Calculated properties

With transition-state theory on r2SCAN+rVV10 (no better than guessing on published processes), we obtain for the initial uptake of tris(cyclopentadienyl)lanthanum with no inhibitor on pristine TiN(100) compared to amorphous Si3N4 bearing NH2 (4.3 nm⁻²) and NH (4.3 nm⁻²) (precursor at 10 Pa) (remark: this method missed its lab check on sticking probabilities; first steps on ideal surfaces, not a film's selectivity; one patch of a glass that a learned potential made; the limits are for a further step that takes 1 s or no time; the slab has a lower form; this approach missed its lab check on selectivity; uptake on TiN(100) may be too high) a lower limit of log10 of the uptake rate on TiN(100) over that on Si3N4 at 150 °C of -2.3, a lower limit of log10 of the uptake rate on TiN(100) over that on Si3N4 at 250 °C of -2.4, a lower limit of log10 of the uptake rate on TiN(100) over that on Si3N4 at 350 °C of -2.1, an upper limit of lg(R_TiN(100)/R_Si3N4) at T = 150 °C of 0.0, an upper limit of lg(R_TiN(100)/R_Si3N4) at T = 250 °C of 0.4 and an upper limit of lg(R_TiN(100)/R_Si3N4) at T = 350 °C of 1.1.